Simulation summary

At the DFT-r2SCAN level, β-Ga2O3 (C2/m) with Se on 4.17% of the Ga sites (1.6×10²¹ cm⁻³) (periodic array of neutral dopants, site beside 4 O, at the undoped r2SCAN lattice, site symmetry m, no spin-orbit coupling) (remark: not checked against measurements; another form is close in energy, and other methods may prefer it) shows an atom-projected weight of Se at the conduction band edge E_C of 2.5 % and a CBM exchange splitting ΔE_ex (minority − majority) of 0.022 eV.